DFT results

Crystal  Symmetry  Theory  Remark  E_form [eV/atom]
tetragonal CaCu2Ge2  I4/mmm  optB88-vdW  doubtful: it includes the strain energy of another functional's geometry  -0.4
Ca3Pt4Zn  I4/mmm  PET-OMAD-S (machine-learned potential)  -  -0.6
tetragonal WMoPt4  P4/mmm  DFT (r2SCAN)  -  -0.3
hexagonal SrAlSn  P-6m2  DFT (PBEsol)  -  -0.4
hexagonal LaAuPb  P63mc  DFT (LDA)  doubtful: it includes the strain energy of another functional's geometry  -0.7
rhombohedral Li2AgBiF6  R3  DFT (r2SCAN)  -  -2.5
tetragonal BaPdZn3  I4mm  PET-OMAD-S (machine-learned potential)  -  -0.3
orthorhombic Hf2TaSn  Ama2  DFT (PBEsol)  -  -0.2